Calculated properties

We ran HSE on PdSi64 in P-43m and found that its computed energy band gap is 1.12 eV.
When Ga4Pt in Im-3m is calculated with revTPSS, the computed energy band gap is 0.00 eV.
When PbBi4Ta2O11Te in Ima2 is calculated with HSE, the computed energy band gap is 0.89 eV.
We ran DD-r²SCANH with spin-orbit coupling on YGeAsO6 in P312 and found that its computed energy band gap is 7.37 eV.